Computed values

r²SCAN run on alpha-anhydrous cadmium sulfate, temperature: 300 K finished: cutoff frequency for 50% of the phonon heat transport = 60 1/cm, cutoff frequency for 90% of the phonon heat transport = 152 1/cm
r2SCAN+rVV10 run on Sn2(SO4)3 (space group R-3) finished: energy above hull (E_hull) = 24 meV/atom, crystal binding energy relative to isolated atoms = 4.46 eV per atom, density = 3.83 g cm⁻³, formation energy E_f calculated with spin–orbit coupling (SOC) = -1.500 eV per atom
r2SCAN+U run on β-NiUO4, temperature: 300 K finished: median phonon mean free path for heat conduction = 22 nm, median speed of heat-carrying phonons = 2.7 km s⁻¹, median phonon scattering time for heat-carrying modes = 7.4 ps
r²SCAN run on Ag3TaS4 (space group P-43m) (remark: signs depend on the cell's orientation) finished: second-harmonic generation coefficient d14 = -2.84 pm/V